First-principles data

Experiment gives HfSi (FeB type, Pnma) a density of 10.27 g/cm³. r2SCAN gives HfSi (Fm-3m) a density of 9.002 g/cc, an avg. NN distance r<sub>NN</sub> of 2.671 Å, a length of lattice vector a of 5.342 Å and an average nearest-neighbor distance at the 6-coordinate Si site of 2.671 Å. CAM-B3LYP predicts that SrCaMgTe3 (C2/c) has a θ<sub>D</sub>^el of 234.8 K. In the lab, CdCO3 (R-3c) shows a refractive index of 1.607 (calcite type, at 589 nm, along c). HSE06+BSE predicts that calcite-type CdCO<sub>3</sub> has a lowest direct exciton binding energy of 0.918 eV, an energy of the first bright exciton of 4.708 eV and a RI at 589 nm (incl. excitons) of 1.912. r2SCAN predicts that VMnRu<sub>2</sub> (P4/mmm) has a net magnetic moment μ of 0.97 Bohr magnetons per atom. HSE06 gives Cd<sub>2</sub>SnO<sub>4</sub> (C2/m) a calculated lowest direct bandgap of 1.984 eV. PET-OMAD-S (machine-learned potential) predicts that Au<sub>3</sub>Ag<sub>2</sub>In (P-6m2) (+0.75% shear strain between [11-20] and [0001]) has a frequency of the lowest Γ-point optical mode (negative values denote imaginary frequencies) of 29.37 1/cm. PBEsol gives Ni2AgSb (Fm-3m) (remark: without LO-TO splitting) a highest-frequency Γ mode without LO–TO splitting of 197 1/cm. LDA predicts that TiCo<sub>2</sub>Al<sub>2</sub> (I4/mmm) has a near-Fermi-level density of states (DOS, window half-width ≈ 0.2 eV) of 0.790 states/eV per atom, a spin polarization P close to the Fermi level of -16.85 % and a maximum site-projected spin moment of 1.271 μB. r2SCAN gives SrNa<sub>2</sub>SiS<sub>3</sub>Se (Cm) a reciprocal of the direction-averaged inverse hole effective mass of 1.176 m0, a G<sub>H</sub> of 19.56 GPa, a VRH-averaged elastic modulus E of 47.63 GPa, an isotropic Poisson ratio (VRH) of 0.218 and a longitudinal sound speed in the polycrystalline material of 4.234 km/s. PBEsol gives SrSn4Se2S3 (Imm2) a formation energy per atom of -0.78 eV/atom. Experimentally, unstrained SrO (rocksalt, Fm-3m) has a static permittivity of 13.1. PBEsol gives rocksalt SrO (-1.2% biaxial strain in the (110) plane) a static ε<sub>r</sub> of 18.4. MEAM (force field) gives dhcp Pd (P63/mmc) (-1.6% uniaxial strain along [11-20]) a strain energy per atom of 2.035 meV per atom and a σ (uniaxial, tension positive) of -2.884 GPa. PBEsol+D3(BJ) gives Cs<sub>3</sub>H<sub>2</sub>F (Immm) (remark: doubtful) an electron band mass of 0.62 m0. HSE06+D3(BJ) gives Nb<sub>2</sub>O<sub>2</sub>I<sub>3</sub>Br (P1) an electron band mass of 0.84 m0. PET-MAD-S 1.6 (machine-learned potential) gives IrCuAl<sub>6</sub> (P4/mmm) a c<sub>44</sub> of 53.12 GPa, an isotropic Poisson ratio (VRH) of 0.301, a longitudinal sound speed in the polycrystalline material of 5.789 km/s, a transverse sound velocity v<sub>t</sub> of the polycrystalline aggregate of 3.091 km/s and a θ<sub>D</sub>^el of 424.4 K. PBEsol gives TaHf2W3 (P4/mmm) a volume of 17.4 A^3/atom.